Computed values

Crystal; Space group; System; Method; Remark; Result
(11-20)-oriented TiBiSe2 surface; P-6m2; film thickness 5.2 Å; r²SCAN; -; vacuum work function 4.45 eV
ordered SrZn2Ge0.5Si1.5; P-4m2; neutral silicon-on-zinc antisite defect (site 3 of 3), vs. pure elements, 30 atoms/cell; GGA-PBEsol; -; E_form 0.57 eV
CoPdNi3; R3m; (11-20) surface, 5.1 Å film; GGA-PBEsol; -; net magnetic moment μ 0.86 μB/atom
(11-20)-oriented ordered Cs0.5K0.5NaTe surface; P-3m1; film thickness 10.7 Å; MS-PBEl; doubtful: it includes the strain energy of another functional's geometry; surface energy σ 0.26 J/m^2
CsAcSSe; R3m; -; r²SCAN; doubtful; hole effective mass (harmonic mean over directions) 0.999 m_0
Na3AsSe3; R3c; silicon-for-arsenic substitution, 1 out of 4; r²SCAN; -; "net spin magnetisation per cell 0.999 Bohr magnetons; max. atomic spin moment ms 0.213 Bohr magnetons"
(100)-oriented RbLiZnO2 surface; I-4m2; film thickness 3.5 Å; HSE06; -; electron affinity 1.69 eV
TiRuNiAl; Pmmm; iridium-for-ruthenium substitution, 1 out of 8; r²SCAN+rVV10; -; density of states within about 0.4 eV of the Fermi energy 0.664 states/eV per atom